Simulation summary

| Crystal | Space group | System | Theory | Remark | Result |
|---|---|---|---|---|---|
| Ti5Si3 | P63/mcm | Nb migration by the vacancy mechanism, on Ti's site, paired with a vacancy of Ti | RPBE on r2SCAN geometries | the same calculation in r2SCAN missed its lab check | Q at fixed vacancy concentration 2.82 eV |
| polar orthorhombic Hf$_{0.5}$Zr$_{0.5}$O$_2$ (space group Pca2_1) with 6.25% of the cations replaced by Y and 6.25% by Ta | - | film orientation (001), biaxial strain 0%, one Hf$_{14}$Zr$_{14}$Y$_2$Ta$_2$O$_{64}$ SQS, switching path: uniform, via Pbcm, oxygen through the cation planes | DFT (r2SCAN) | not checked against measurements | polarization switching barrier 160.0 meV per formula unit; E$_{reversed}$ − E$_{initial}$ (dopants fixed in place) 0.1 meV per formula unit; P$_s$ along c (ΔP/2) 69.0 μC cm⁻² |
| a-InGaZnO$_4$ | - | O atom (bonded to 1 In, 1 Ga and 1 Zn; 2.58 Å from the defect) at an O vacancy holding one H (charge -1; as H on metal; the missing O was bonded to 3 In and 1 Zn; nearest metals In at 2.1 Å, In at 2.1 Å, In at 2.4 Å, Zn at 2.4 Å and Zn at 3.0 Å) | LAK on r2SCAN geometries | such values missed their lab check; a learned potential made the glass; it may ionize in a larger cell; metals trap two of the electrons, and in HSE06 such forms are almost never as stable as charge +1 | C_Q(¹⁷O) 4.26 MHz |
| amorphous mixed oxide of indium, gallium and zinc in the atomic proportions 3:2:1 | - | O atom (of a hydroxyl; neighbours Ga at 1.90 Å (which has 4 O), In at 2.21 Å (6 O); H at 0.976 Å; 0.98 Å from the defect) at interstitial H (charge +1; as a hydroxyl; nearest metals Ga at 2.4 Å, Ga at 2.7 Å, In at 2.8 Å, Ga at 3.1 Å and Ga at 3.4 Å), broadening = 1 eV, energy calibrated to expt. ZnO peak | r2SCAN with half a core hole | not checked against measurements; a learned potential made the glass | cross-section at the top of the only O K-edge NEXAFS peak 1.36 Mb |
| amorphous Y2Si2O7 | - | reaction Si-O + NH3 → Si-NH2 + H-O of one molecule with one Si-O bond, lowest found in a search over such bonds | r2SCAN+rVV10 | barely checked against measurements; a learned potential made the glass; probably about 0.2 eV too low, to judge by coupled cluster on molecules; the search is unsure in glasses with a metal; the attacked bond doesn't fully break | TS energy (relative to the isolated molecule and bare glass) 0.35 eV |
| 4H-silicon carbide | P6$_3$mc | As$_\text{Si}$-H$_\text{i}$ pair, Si(h) site, total magnetization 0 μ_B (q = +2) and 1 μ_B (q = +1), metastable structure at q = +1 | DD-r2SCAN + one-dimensional multiphonon theory with HSE06 coupling | one charge is never the lowest (negative U); the pair isn't bound at some charges; one vibration describes it poorly; such values missed their lab check badly, and real capture can be far faster | σ$_p$ (direct multiphonon, 300 K, q = +1) 2.7e-18 cm² |
| SiMe3(NHSiMe3) adsorbed on Si(100)-(2×1), with one F on each dimer atom | - | coverage 0.85 per nm², intact | rev-vdW-DF2//r2SCAN+rVV10 | not checked against measurements | energy of adsorption, negative when adsorption is favorable -0.42 eV |
| a single Ti adatom on Rh(111) under 3% of biaxial compression | - | - | transition-state theory on PBEsol | not checked against measurements | hopping rate per path in the easiest direction at 25 °C 1.1e+08 s⁻¹; hopping rate per path in the easiest direction at 100 °C 8.3e+08 s⁻¹; hopping rate per path in the easiest direction at 250 °C 8.6e+09 s⁻¹; hopping rate per path in the easiest direction at 400 °C 3.2e+10 s⁻¹ |